PdSrZn2 in Cmcm, no. 63 was studied in r²SCAN, where its Sr 4d projected DOS at the Fermi level (states/eV per Sr atom) equals 0.81, its Pd 4d projected DOS at the Fermi level (states/eV per Pd atom) equals 0.15 and its Zn 3d projected DOS at the Fermi level (states/eV per Zn atom) equals 0.007. MgNi4O8 in R-3m was studied in r2SCAN+U, where its electron DOS mass m_de equals 2.4 m0, its electron effective density of states (Nc) at 300 K equals 9.6e+19 cm⁻³, its separation between the lowest conduction band and the next one of the same spin equals 0.00 eV, its effective mass of holes equals 2.4 m0, its m*_DOS,h equals 4.7 m0 and its effective density of states in the valence band at 300 K equals 2.5e+20 cm⁻³. Within r²SCAN, V3WMn2 in P4/mmm is found to have a density of states at the Fermi energy of 0.36 per eV per atom. Sr2InHfO6 in P21/c was studied in r²SCAN, where its magnetic moment equals 0.10 μB per atom.